Task: estimate the r2SCAN+rVV10//rev-vdW-DF2 result for HCOOH* dissociation to HCO* + OH* on Ir(111) with 1.9 acac/nm² preadsorbed (1.61 nm² cell, acac: acetylacetonate) (remark: not checked against measurements).
Answer: energy change of the surface reaction, each species adsorbed on its own -0.15 eV

Q: What does optB88-vdW//rev-vdW-DF2 give for dissociation of adsorbed SiH2Cl2 into SiH2Cl* and Cl* on the Ru/Si-terminated (110) surface of CsCl-type RuSi at a Cl precoverage of 7.2 nm⁻² (surface cell area 0.97 nm²) (remark: not checked against measurements; the layer rearranges into a higher form than its reference, and a lower one may exist)?
A: The energy change of the surface reaction, each species adsorbed on its own is 0.00 eV.